Calculated properties

We ran r²SCAN+rVV10 on the etch step (*O)3Si(CH3) + HF(g) + HF(g) → (*O)2SiF(CH3) + *OH + HF(g) (HF breaking the Si-O back bond, with a second HF as the proton's relay) on α-cristobalite SiO2(101) with a surface Si-CH3 density of 4.9 nm⁻² (periodic slab with a lateral area of 1.63 nm²) (remark: the saddle covers only a later part of the step) and found that its zero-point correction to the activation barrier (from the adsorbed state) is 0.04 eV and its zero-point correction to the transition-state energy (relative to the separated reactants) is 0.19 eV. We ran r²SCAN+rVV10 on the reaction Ga(CH3)3(g) + H* → Ga(CH3)2* + CH4(g) (exchange with a surface group; the two bonds swap partners) at a surface Ge atom on H-terminated Ge(110) (1.36 nm² slab cell) and found that its zero-point correction to the activation barrier (from the adsorbed state) is 0.00 eV, its zero-point correction to the transition-state energy (relative to the separated reactants) is 0.04 eV, its zero-point correction to the adsorption energy before reaction is 0.04 eV and its zero-point correction to the reaction energy (from the separated reactants to the separated products) is 0.09 eV. We ran r²SCAN+rVV10 on the ligand transfer F* + Al(C2H5)3 → C2H5* + AlF(C2H5)2, which hands C2H5 to a top Al atom (originally bonded to 2 O and 2 F) on amorphous Al2O3 with 7.2 F/nm² (lateral cell area of 1.11 nm²) (remark: one patch of a glass that a learned potential made; the surface is metastable, as it has a lower form) and found that its zero-point correction to the activation barrier (from the adsorbed state) is -0.02 eV, its zero-point correction to the transition-state energy (relative to the separated reactants) is 0.05 eV, its zero-point correction to the adsorption energy before reaction is 0.07 eV and its zero-point correction to the reaction energy (from the separated reactants to the separated products) is 0.02 eV. We ran r²SCAN+rVV10 on the reaction Ge2H6(g) → Ge2H5* + H* (dissociative adsorption) at two top atoms that face each other across a trough (bare Si and bare Si) on otherwise H-covered Si(110) (1.25 nm² cell) and found that its zero-point correction to the activation barrier (from the adsorbed state) is -0.02 eV, its zero-point correction to the transition-state energy (relative to the separated reactants) is -0.01 eV, its zero-point correction to the adsorption energy before reaction is 0.02 eV and its zero-point correction to the reaction energy (from the separated reactants to the product) is 0.05 eV. When the reaction O-H* + O-GaMe2* → (O)2GaMe* + CH4 (later ligand exchange; following O-H* + GaMe3 → O-GaMe2* + CH4; the grafted Ga is bonded to one O and one OH of the surface) on hydroxylated monoclinic HfO2(-111), with 2.3 terminal OH and 2.3 bridging OH per nm² (1.31 nm² cell) is calculated with r²SCAN+rVV10, the zero-point correction to the activation barrier is -0.13 eV and the zero-point correction to the reaction energy (to the separated products) is -0.04 eV. We ran r²SCAN+rVV10 on the etch step (*N)2(*NH)SiCl + H2O(g) → (*N)2(*NH)Si(OH) + HCl(g) (H2O replacing Cl) on (0001)-oriented β-Si3N4 covered by NH2 and NH species at respective areal densities of 6.0 and 6.0 per nm² (periodic slab with a lateral area of 1.50 nm²) (remark: the saddle may be that of another motion) and found that its zero-point correction to the activation barrier (from the adsorbed state) is -0.04 eV and its zero-point correction to the transition-state energy (relative to the separated reactants) is 0.04 eV.